PBEsol gives an isolated sheet of SSeZr (remark: doubtful) an electron affinity χ of 5.19 eV. PBE gives an isolated sheet of antimonyl bromide (same cell size and shape as VOBr) an electron affinity χ of 5.04 eV. LDA gives an isolated sheet of SSeW (isotropic in-plane strain of +1.6%) (remark: doubtful) an electron affinity χ of 4.42 eV. HSE06@PBE predicts that an isolated sheet of Bi2GeTe4 (in-plane uniaxial ε = +1%, ⊥ shortest lattice translation) (remark: doubtful) has an electron affinity χ of 4.19 eV. MS2 predicts that an isolated sheet of ordered InSe0.5S0.5 (remark: doubtful) has an electron affinity χ of 4.33 eV. PBEsol gives an isolated sheet of indium(II) sulfide (uniaxial strain εxx = +3%, x ∥ shortest lattice vector) an electron affinity χ of 4.61 eV. RPBE predicts that an isolated sheet of ordered W0.5Mo0.5S2 (isotropic in-plane strain of +1.5%) has an electron affinity χ of 4.17 eV. PBEsol predicts that an isolated sheet of PPbSe3 (same cell size and shape as PbPTe3) has an electron affinity χ of 4.73 eV. PBEsol gives an isolated sheet of S6TiZr2 (εyy = +2.4%, other strain components zero, y in-plane and ⊥ shortest lattice vector) an electron affinity χ of 5.60 eV. PBEsol predicts that an isolated sheet of BiSb3Te6 has an electron affinity χ of 4.34 eV. LAK gives an isolated sheet of ordered Sn0.5Ge0.5S2 an electron affinity χ of 5.33 eV. PBE gives an isolated sheet of gallium monosulfide (remark: doubtful) an electron affinity χ of 3.82 eV. PBEsol predicts that an isolated sheet of tin(II) sulfide (isotropic in-plane strain of +0.75%) has an electron affinity χ of 3.24 eV. PBEsol predicts that an isolated sheet of IPPbSr (remark: doubtful) has an electron affinity χ of 4.96 eV. HSEsol gives a sheet of V2S3Se (remark: doubtful: this k-mesh is coarse for a metal) an electron affinity χ of 5.52 eV. PBEsol predicts that an isolated sheet of As3GaIn2Se6Te3 (remark: doubtful) has an electron affinity χ of 4.30 eV.